(101) body-centered tetragonal elemental tin surface (No. 139), 10.3 Å slab; MVS (remark: doubtful); density of states within about 0.2 eV of the Fermi level: 0.490 states/eV per atom
(001) HfGaAl surface (No. 129), 20.9 Å slab; MVS; density of states within about 0.2 eV of the Fermi level: 0.392 states/eV per atom
MoRu4Co (No. 187); r2SCAN meta-GGA; density of states within about 0.2 eV of the Fermi level: 0.884 states/eV per atom; spin polarisation near the Fermi level: -2.41 %; largest spin moment on one atom: 1.811 μB
Pt2Ni (I4/mmm), (001) surface, 16.5 Å film; HSEsol; density of states within about 0.2 eV of the Fermi level: 0.384 states/eV per atom; spin polarisation near the Fermi level: -25.34 %; largest spin moment on one atom: 1.336 μB
In2PAs (No. 187); r2SCAN meta-GGA; density of states within about 0.2 eV of the Fermi level: 0.333 states/eV per atom; mean Fermi velocity: 6.820 10⁵ m/s
Zr2CuZn6, thin (0001)-oriented layer, about 11 Å thick, orientation given in the ordered crystal's axes, with silver in place of the outermost zinc; N12; density of states within about 0.2 eV of the Fermi level: 0.662 states/eV per atom
SrMnSb2 (P4/nmm), (100) surface, 6.5 Å film; r2SCAN meta-GGA (remark: not the ground state); density of states within about 0.2 eV of the Fermi level: 0.522 states/eV per atom; spin polarisation near the Fermi level: 41.85 %; largest spin moment on one atom: 3.138 μB
TiV2C2 (No. 71); DFT-LDA; density of states within about 0.2 eV of the Fermi level: 0.401 states/eV per atom
(10-10) URhIn surface (No. 189), 12.3 Å slab; HSE06 hybrid DFT; density of states within about 0.2 eV of the Fermi level: 0.533 states/eV per atom; spin polarisation near the Fermi level: -0.67 %; largest spin moment on one atom: 2.210 μB
Hf3P (Cmcm), (010) surface, 10.2 Å film; r2SCAN+SOC; density of states within about 0.2 eV of the Fermi level: 0.888 states/eV per atom
K2BF6 (Cm), (010) surface, 7.8 Å film; HSE06 hybrid DFT; density of states within about 0.2 eV of the Fermi level: 0.587 states/eV per atom
(11-20) Zr4RuAlC2 surface (No. 187), 8.1 Å slab; DFT (PBEsol); density of states within about 0.2 eV of the Fermi level: 0.667 states/eV per atom
Mg2Pd2In3 (C2/m); SCAN+rVV10; density of states within about 0.2 eV of the Fermi level: 0.261 states/eV per atom
Sc3RhCu2, (10-10) film, about 8 Å thick ({211} on the underlying cubic axes), with Au for the outermost Cu; DFT (PBEsol); density of states within about 0.2 eV of the Fermi level: 0.790 states/eV per atom
(001) Zr2CrN3 surface (No. 71), 9.3 Å slab; r2SCAN meta-GGA; density of states within about 0.2 eV of the Fermi level: 0.283 states/eV per atom; spin polarisation near the Fermi level: 25.11 %; largest spin moment on one atom: 2.577 μB
La3Co3Bi (P63/m), (0001) surface, 10.6 Å film; DFT (PBEsol); density of states within about 0.2 eV of the Fermi level: 0.920 states/eV per atom; largest spin moment on one atom: 0.000 μB; spin polarisation near the Fermi level: -25.62 %
MgNbPt2 (P4/mmm), (110) surface, 6.1 Å film; HSE06 hybrid DFT; density of states within about 0.2 eV of the Fermi level: 0.454 states/eV per atom
Cu8Sb, thin (110)-oriented layer, ≈11-Å-thick layer; r2SCAN meta-GGA; density of states within about 0.2 eV of the Fermi level: 0.295 states/eV per atom
(101) RuNi2Al3 surface (No. 123), 8.4 Å slab; DFT (PBEsol); density of states within about 0.2 eV of the Fermi level: 0.571 states/eV per atom
WTiO4, (110) film, about 7 Å thick ({100} on the underlying tetragonal axes); optPBE-vdW; density of states within about 0.2 eV of the Fermi level: 0.338 states/eV per atom
(110) TiRhCu surface (No. 107), 4.4 Å slab; HSE06 hybrid DFT; density of states within about 0.2 eV of the Fermi level: 0.648 states/eV per atom
MoAs (P-6m2), (11-20) surface, 10.0 Å film; DFT (PBEsol); density of states within about 0.2 eV of the Fermi level: 0.889 states/eV per atom
SrZnGa (No. 194); mBEEF; density of states within about 0.2 eV of the Fermi level: 0.739 states/eV per atom
(110) VIr3In2 surface (No. 123), 4.1 Å slab; DFT (PBEsol); density of states within about 0.2 eV of the Fermi level: 0.827 states/eV per atom